| compound | symmetry | system | functional | volume [Å³ per atom] |
|---|---|---|---|---|
| La2RuAlO6 | P4/mmm | P = 3 GPa | MACE-MPA-0 (machine-learned potential) | 11.7 |
| FeMoAs2 | Pmn21 | -1.5% biaxial strain in the (100) plane | GGA-PBE | 15.2 |